DFT results

Task: estimate the r2SCAN+rVV10 result for an N atom (in C2H8NSi; bonded to 2 C and Si; accepting an H bond from O) of the adsorbed product of the step O-SiH(NMe2)2* → O-SiH2(NMe2)* + MeN=CH2 (earlier: SiH(NMe2)3 binds at O-H and loses NMe2 as HNMe2) on amorphous SiO₂ surface at a coverage of 4.1 OH per nm² (adsorbate coverage of 0.69 per nm²) (remark: one small patch, and a learned potential made the glass; the surface is metastable, as it has a lower form; the product may have lower forms).
Answer: N–C bond length 1.47 Å, N–Si bond length 1.75 Å, r(H···A) as hydrogen-bond acceptor from O–H 1.66 Å and z coordinate relative to the highest non-hydrogen atom of the slab without adsorbate 0.3 Å